We ran PBE+D3(BJ) on Mg6P3BrCl2 (space group R32, no. 155) (remark: doubtful: it includes the strain energy of another functional's geometry) and found that its formation enthalpy is -0.9 eV atom⁻¹. When a sheet of α-TiCl3 (space group R-3) (2 layers) is calculated with LDA, the largest single-site spin moment (m_max) is 0.721 Bohr magnetons.